DFT results

| Formula | Symmetry | System | Theory | Calculated band gap [eV] | observed |
|---|---|---|---|---|---|
| silver gallium ditelluride | I-42d | -0.75% uniaxial strain along [110] | HSE06 | 1.20 | unstrained AgGaTe2 (chalcopyrite, I-42d): band gap = 1.32 eV (300 K) |
| CaCu2Si | P63/mmc | - | HSE06 | 0.00 | - |